Computed values

1. BaCdCu (P6̄m2, No. 187): r²SCAN electron-phonon resistivity at 300 K 25.2 μΩ-cm
2. ordered Hg₀.₅Zn₀.₅Se (Pmc2₁, No. 26): r²SCAN calculated density 6.793 g cm⁻³, average nearest-neighbor distance ⟨dNN⟩ 2.508 Å, lattice parameter a 4.148 Å, cell length b 7.267 Å, c-axis length 6.875 Å, average Zn-site bond length (4 nearest neighbors) 2.465 Å
3. RbIBrCl (R3m): r2SCAN+D3(BJ)-ATM theoretical energy gap 2.15 eV
4. Mg₃HgRhNi (C2, No. 5): r²SCAN polycrystalline longitudinal elastic wave velocity vl 3.657 km s⁻¹, polycrystalline shear wave velocity 2.061 km s⁻¹, Debye temperature derived from elastic moduli 260.9 K